First-principles data

| crystal | symmetry | theory | phonon-limited resistivity at 300 K [μΩ cm] |
|---|---|---|---|
| Hf4Mo | R-3m | GGA-PBEsol | 46.7 |
| Ti2Ru | I4/mmm, No. 139 | GGA-PBEsol | 18.6 |
| TaW | Cmmm, No. 65 | GGA-PBEsol | 6.5 |
| La3AgN3 | P4/mmm, No. 123 | GGA-PBEsol | 32.9 |
| YNiSi | P4/nmm | GGA-PBEsol | 66.2 |
| Ti2MoC2Si | P63mc, No. 186 | GGA-PBEsol | 28.5 |
| Nb3CN2 | Amm2 | r²SCAN | 26.9 |
| SrAuPtSi2 | I-4m2, No. 119 | GGA-PBEsol | 35.2 |
| Ti3VC2 | R-3m | r²SCAN | 56.1 |
| W2Nb2GeSi7 | P4mm, No. 99 | r²SCAN | 17.3 |
| VRh2Ir | Ama2, No. 40 | GGA-PBEsol | 11.6 |
| Ca2GaGe | Amm2, No. 38 | GGA-PBEsol | 39.1 |